Simulation summary

- bare Mo(110), surface Mo atom (bonded to 10 Mo, and to 2 C of the adsorbate; level with the adsorbate-free surface's top heavy atom; one of 3 alike) beside intact adsorbed Ru(acac)3, coverage 0.65 per nm²: r2SCAN on r2SCAN+rVV10 geometries (remark: partly dissociated, with a bond stretched by over 18%; at best metastable, as a reacted form is lower) Bader atomic charge q(Mo) in the electronic ground state 0.21 e, Bader charge on core-ionised Mo, counting the hole's positive charge -0.24 e, max–min spread in initial-state Mo 3d5/2 chemical shifts among like atoms 0.17 eV
- clean Co(0001), Mo atom (bonded to O and 4 Cl, and to 2 Co of the surface) of intact adsorbed MoOCl4, surface coverage 1.19 nm⁻²: r2SCAN on r2SCAN+rVV10 geometries (remark: at best metastable, as a reacted form is lower; may include a change of magnetic state) Bader charge on core-ionised Mo, counting the hole's positive charge 1.19 e, local spin moment of Mo in the presence of the core hole 1.59 μ_B, Bader electrons gained by the adsorbate upon core-hole creation (overestimates the charge transfer) 1.20
- amorphous SrTiO3 with one added Mo atom, 0 charge state, average over supercells: r²SCAN (remark: a learned potential made the glass; an electronic state is unsure; a saddle is unconfirmed) Bader charge of Mo at the migration saddle point 0.98 e, N↑ − N↓ at the saddle point of migration 0.0 μ_B, shortest interatomic distance to Mo at the migration transition state 1.87 Å, network deformation energy of the glass in the activated state of the diffusion hop 6.75 eV
- clean Pt(111), Mo atom (bonded to 2 O and 2 Cl, and to 2 Pt of the surface) of intact adsorbed MoO2Cl2, surface coverage 0.94 nm⁻²: r2SCAN on r2SCAN+rVV10 geometries (remark: partly dissociated, with a bond stretched by over 18%) Bader atomic charge q(Mo) in the electronic ground state 2.21 e, Bader charge on core-ionised Mo, counting the hole's positive charge 1.77 e, Bader electrons gained by the adsorbate upon core-hole creation (overestimates the charge transfer) 1.11
- 2H-molybdenum disulfide, F substitutional on S paired with a Re substitutional on Mo (FS–ReMo), 2H polytype, at the measured lattice, charge 0, atom: Mo with 1 F at 2.14 Å and 5 S at 2.39 to 2.41 Å, 2.1 Å from the defect: r²SCAN ground-state q_Bader(Mo) 1.37 e, Mo Bader charge variation ΔQ with respect to the perfect lattice 0.11 e
- titanium disilicide [Cmcm], Mo diffusion via vacancies, substituting for Ti, with an Ti vacancy partner, cell setting a < c < b: r²SCAN molybdenum Bader net charge in the minimum-energy state 0.33 e, Mo magnetic moment in the lowest-energy configuration 0 μ_B, defect-induced volume change upon relaxation, lowest-energy state -7.3 Å^3, nearest molybdenum-silicon separation in the lowest-energy state 2.57 Å
- Nb4N3 [I4/mmm], Mo migration by the interstitial mechanism: r²SCAN molybdenum Bader net charge in the minimum-energy state -0.05 e, Mo magnetic moment in the lowest-energy configuration 0 μ_B, defect-induced volume change upon relaxation, lowest-energy state 18.5 Å^3, nearest molybdenum-nitrogen separation in the lowest-energy state 2.28 Å, nearest molybdenum-niobium separation in the lowest-energy state 2.34 Å